low-density amorphous InGaZnO₄ (4.75 g/cm³), O atom (bonded to 1 In, 1 Ga and 1 Zn; 3.79 Å from the defect) at interstitial H (charge -1; as a hydroxyl; nearest metals In at 2.6 Å, Zn at 2.7 Å, In at 2.7 Å, Ga at 3.0 Å and Ga at 3.1 Å) by DFT (r2SCAN) (remark: not checked against measurements; a learned potential made the glass; metals trap two of the electrons, and in HSE06 such forms are almost never as stable as charge +1; without the cell's charged background, about 0.2 eV higher per unit of positive charge; with the core hole its sign may differ) -> initial-state oxygen 1s core-electron binding energy minus its mean value in the film without defects 0.60 eV, initial-state contribution to the O 1s binding energy shift, referenced to the same atom with no defect present 0.15 eV